According to HSE06@PBE, AsGa2In2P3 in Pmm2, orthorhombic (+2% uniaxial strain along [100]) has a calculated lowest direct bandgap of 1.349 eV.
At the AM05 level, niobium nitride (NbN) in Fm-3m, cubic shows a mean density of states in a window of roughly ±0.2 eV centred on E_F of 0.501 states/eV per atom.
At the HSE06@PBE level, Hf2Se8SnZr in I-42m, tetragonal shows a calculated E_g of 1.27 eV.
At the GGA-PBE level, CoFeNi in P3m1, trigonal (+0.5% biaxial strain in the (0001) plane) shows an a-axis lattice constant of 2.511 Å, a c-axis length of 6.174 Å, a density of 8.542 g/cm^3, an average nearest-neighbor distance of 2.506 Å, a d_min(Ni–first shell) of 2.503 Å and a d_max from Ni to its first coordination shell of 2.514 Å.
According to HSE06@PBE, In3GaSe4 in P3m1 (-0.5% biaxial strain in the (0001) plane) has a calculated lowest direct bandgap of 1.020 eV.
At the GGA-PBEsol level, Co2FePd in P4/mmm, tetragonal (on the lattice of FeCo2Ni) shows a Drude ħω_p (c-axis component) of 6.542 eV, an orientationally averaged ρλ figure of merit of 6.412 10⁻¹⁶ Ω m², a basal-plane ρλ of 6.382 10⁻¹⁶ Ω m² and a ρλ along the c-axis of 6.474 10⁻¹⁶ Ω m².
At the PBE+U level, Ag2F6Mn2O in Fd-3m, cubic shows a total magnetic moment per atom of 0.73 Bohr magnetons per atom.
According to DFT-LDA, zincblende indium nitride has an arithmetic mean of the Voigt and Reuss shear moduli of 55.30 GPa, an aggregate Young's modulus Y (VRH) of 147.1 GPa, a single-crystal elastic constant C11 of 184.1 GPa, a single-crystal elastic constant C12 of 124.3 GPa, a single-crystal elastic constant C44 of 83.38 GPa and a ν (Hill average) of 0.330.